wurtzite AlN (space group P63mc), Ge on Al's site next to Ti on Al's site, charge -1, spin 1/2, about Cs symmetry, nucleus: Al with 4 N at 1.83 to 1.91 Å, 3.29 Å from the atom with the most spin, mean of 2 alike | PBEsol on HSE06 geometries (remark: the isotropic part lacks core polarization) | isotropic component of the aluminum-27 hyperfine interaction: 8.93 MHz | ²⁷Al dipolar hyperfine coupling b (A∥ = a_iso + 2b): 0.73 MHz
α-Al2O3, molybdenum interstitial defect, charge +1, spin 1/2, about Ci symmetry, nucleus: Al with 6 O at 1.84 to 1.98 Å, 3.69 Å from the atom with the most spin, mean of 2 alike | r2SCAN on HSE06 geometries (remark: the isotropic part lacks core polarization) | isotropic component of the aluminum-27 hyperfine interaction: 2.67 MHz | ²⁷Al dipolar hyperfine coupling b (A∥ = a_iso + 2b): 0.54 MHz